First-principles data

1. N diffusion along the coincidence interface of Cu(111) with O-terminated α-quartz SiO2(0001), matched at 4:1 surface cells, rotated by 0°, SiO2 strained by 2.8% and 2.8%: RPBE (remark: the same calculation in r2SCAN missed its lab check; an idealized interface; some host atoms leave their sites in the lowest form) E_segr vs the solute in its ground-state site in bulk Cu (<0 = bound) -0.34 eV
2. ScAl in No. 221, free-standing (110) nanofilm (thickness 0.48 nm), conduction along [001] at 300 K, 2 atomic planes thick: RPBE on rescaled r2SCAN geometries (remark: not checked against measurements) G_ball/W (ΔEF = -0.2 eV) 3.13 G₀/nm, G_ball/W (ΔEF = -0.1 eV) 3.31 G₀/nm, G_ball/W (ΔEF = +0.1 eV) 4.11 G₀/nm, G_ball/W (ΔEF = +0.2 eV) 3.81 G₀/nm
3. the reaction Al(CH3)2Cl* → Al(CH3)Cl* + CH3* on Al/Sc-terminated Al3Sc(111) precovered with 3.0 (Cp) per nm², 2.03 nm² cell: harmonic transition-state theory on rev-vdW-DF2 (remark: this method missed its lab check on clean surfaces' barriers; the surface itself rearranges; may include a further rebuilding of the surface; any barrier to entering the layer is left out; may be too fast, as any rise to the separated fragments isn't counted) log10(sr) at 300 °C, with sr the reactive sticking coefficient without blocking by the layer -6.6
4. extra Y atom in hydrogenated amorphous silicon carbide (SiC:H) with 42% H, energetically preferred site of each cell, arithmetic mean over cells: PBEsol on r2SCAN geometries (remark: not checked against measurements; the glass is a bond-switching model; charge or spin leaves the guest in some cells) (+1/0) charge transition level above the VBM 1.57 eV
5. OH-terminated α-cristobalite SiO2(101) with 4.9 single Si-OH groups per nm², band of the antisymmetric deformation of CH3 bonded to N (8 modes per cell) at the reacting site after the step O-Mo(NMe2)3* → O-MoH(NMe2)2* + MeN=CH2 (earlier: Mo(NMe2)4 binds at O-H and loses NMe2 as HNMe2), cell area 1.6 nm²: rev-vdW-DF2 (remark: not checked against measurements; the product may have lower forms) IR intensity per cell with the field normal to the surface 22 km/mol
6. gas-phase dissociation Cu(hfac)2 → Cu(hfac) + hfac, hfac: hexafluoroacetylacetonato: B2GP-PLYP-D3(BJ)//ωB97X-D3(BJ) (remark: not checked against measurements) 0 K bond dissociation energy 2.84 eV
7. the aqueous cleavage of the Si-O bond of Si(CH3)2-O in the ring Si(CH3)2O(SiH2O) (a cluster model of a low-k organosilicate) by acid hydrolysis with H3O⁺, 3 further explicit waters, etchant at 1 mol/L, associative path: LC-ωPBE-D3(BJ)/SMD//B3LYP-D4 (remark: this method missed its lab check; the change with temperature is unreliable; probably too high, as the hydronium must stay beside the bond) lg(k/s⁻¹) per bond from Eyring theory at 80 °C and c(etchant) = 1 mol/L 3.7, lg(k/s⁻¹) per bond from Eyring theory at 160 °C and c(etchant) = 1 mol/L 3.7
8. monolayer NbOCl2 in the NbOI2 structure, at +4% strain along the halogen-bridged axis with the other axis held, uniform polarization reversal at fixed lattice: PBEsol (remark: not checked against measurements) Eb for polarization reversal 15.74 meV per 8-atom cell
9. TiO2 with an amorphous structure, reaction Ti-O + H2S → Ti-SH + H-O of one molecule with one Ti-O bond, one bond chosen as representative, 1.96 Å long, coordination 6 O at the attacked Ti and 3 Ti at the leaving O, angles to the bond at that O 99° and 102°: r2SCAN+rVV10 (remark: not checked against measurements; a learned potential made the glass; other bonds change too; the search is unsure in glasses with a metal) ΔE(free molecule + empty glass → pre-reaction complex) 2.50 eV
10. reaction Ru(EtCp)2* → Ru(cyclo[C(CHCH3)CHCHCHCH])(EtCp)* + H* on Al-terminated RuAl(100) precovered with 14.9 Al per nm², surface cell area 1.61 nm²: r2SCAN+rVV10//rev-vdW-DF2 (remark: the same calculation in rev-vdW-DF2 missed its lab check on clean surfaces' barriers; the barrier may be too high, as the path starts above the reactants' lowest state; the layer is metastable; only an estimate, as no saddle converged) activation energy from the adsorbed reactant 1.86 eV, transition-state energy relative to the gas-phase reactant 0.91 eV, TS energy shift, covered minus clean surface, gas-referenced 0.47 eV
11. reaction ZrCpCl3(g) + 7 Al(C2H5)3(g) → ZrAl3(s) + Al(C2H5)2Cp(g) + 3 AlCl(g) + 19 C2H4(g) + 19/2 H2(g): optB88-vdW//rev-vdW-DF2 (remark: this method missed its lab check, putting depositions too far uphill) electronic reaction energy ΔEr 21.51 eV, Gibbs free energy of reaction at 200 °C and 1 bar partial pressure of each gas 3.59 eV, Gibbs free energy of reaction at 300 °C and 1 bar partial pressure of each gas 0.44 eV, Gibbs free energy of reaction at 400 °C and 1 bar partial pressure of each gas -2.69 eV
12. splitting of the silicon model compound SiH2(SiH3)-SiH3 at the Si-Si bond by HF in water, 1 additional explicit water molecule(s), etchant 1 mol/L, associative pathway: ωB97M-V/SMD//B3LYP-D4 (remark: this method missed its lab check) electronic energy change on forming the reactant complex from the isolated reactants -10.4 kJ/mol, electronic energy of the first saddle point (Si–F bond making with H transfer) relative to the separated-reactant asymptote 103.0 kJ/mol, second-TS electronic energy referenced to the separated reactants, Si-Si breaks and H transfer 103.4 kJ/mol, electronic energy of the post-reactive complex measured from the reactants at infinite separation -93.1 kJ/mol
13. amorphous Ga-Zn oxide (Ga:Zn = 1:1), O atom (bonded to 1 Ga and 2 Zn at 1.81 to 1.93 Å), defect-free, quenched sample 3: LAK on r2SCAN geometries (remark: such values missed their lab check; a learned potential made the glass; the sign means little, as η is near 1) C_Q(¹⁷O) -4.46 MHz
14. the gas-phase reaction Hf(N(CH3)2)3Cp + cyclo[OSiH2OSiH2] → Hf(OSiH2OSiH2(cyclo[CHCHCHCHCH]))(N(CH3)2)3, second reactant: a molecular model of a siloxane ring of two Si; surface modeled: silica: r2SCAN-D4//ωB97X-D3(BJ) (remark: not checked against measurements) 298 K reaction enthalpy -80.6 kJ/mol
15. monoclinic ZrO2, Ir on the Zr site (IrZr), charge +3, spin 2, about C1 symmetry, nucleus: Zr with 7 O at 2.04 to 2.26 Å, 3.23 Å from the atom with the most spin: DD-PBE0 on HSE06 geometries (remark: not checked against measurements) CQ(⁹¹Zr) 23.8 MHz
16. gas-phase dissociation Zr(SiMe3)(OMe)3⁻ → Zr(SiMe3)(OMe)2 + OCH3⁻: ωB97M-V//ωB97X-D3(BJ) (remark: not checked against measurements; the ion is at best metastable; a dipole-bound anion wouldn't show in this basis) reaction energy for dissociation at 0 K 3.66 eV